Calculated properties

| Compound | Symmetry | Case | Theory | Remark | Isotropic ⁶⁷Zn hyperfine coupling a [MHz] | Axial ⁶⁷Zn hyperfine coupling b (A∥ = a + 2b) [MHz] |
|---|---|---|---|---|---|---|
| wurtzite ZnO | P63mc | Tc on Zn's site, charge +3, spin 1, about C3v symmetry, nucleus: Zn with 4 O at 1.90 to 2.24 Å, 3.11 Å from the atom with the most spin, mean of 3 alike | PBEsol on HSE06 geometries | the isotropic part lacks core polarization | 10.6 | 0.44 |